Calculated properties

[LDA (VWN)] Nb6C5As in P-31m: calculated band-gap energy = 0.0 eV
[PBEsol+SOC] UNiP2 in P4/nmm: calculated band-gap energy = 0.0 eV